1. β-gallia (C2/m), O_i–Si_Ga, charge 0, spin 1/2, on the Ga site with 4 O at a mean 1.84 Å, about C1 symmetry, nucleus: Ga with 6 O at 1.93 to 2.10 Å, 2.49 Å from the atom with the most spin: DD-PBE0 on HSE06 geometries (remark: this charge is never the stable one; the isotropic part lacks core polarization) isotropic ⁶⁹Ga hyperfine coupling a -37.8 MHz, axial ⁶⁹Ga hyperfine coupling b (A∥ = a + 2b) -1.51 MHz
2. the gas-phase ligand exchange BF3 + BCl3 → BClF2 + BCl2F: transition-state theory with Eckart tunneling on ωB97M-V//ωB97X-D3(BJ) (remark: not checked against measurements) log10 of the reaction probability per collision (100 °C, high-pressure limit) -13.2, log10 of the reaction probability per collision (200 °C, high-pressure limit) -11.5, log10 of the reaction probability per collision (300 °C, high-pressure limit) -10.3, log10 of the reaction probability per collision (400 °C, high-pressure limit) -9.5
3. bare Ru(0001) slab, HfI4 adsorbed on a full inhibitor layer of butanal (bound by butanal → C4H7O* + ½ H2; 3.8 per nm²), less one molecule per cell,, in-plane cell area 1.57 nm², pressure of the gas 10 Pa: transition-state theory on r2SCAN+rVV10 (remark: not checked against measurements; with estimated vibrations) log10 of the equilibrium fractional coverage by the intact molecule, ignoring reactions (250 °C) 0.0
4. monoclinic hafnium dioxide, Se_O, charge 0, on the O site with 3 Hf at 2.04 to 2.14 Å, atom: O with 3 Hf at 2.03 to 2.29 Å, 2.8 Å from the defect: HSE06 ΔSCF on r2SCAN geometries (remark: such values missed their lab check) core-level O 1s binding-energy shift (relative to the same site in the perfect crystal) -0.40 eV, core-level O 1s binding-energy shift (relative to the mean over O's sites in the perfect crystal) -0.66 eV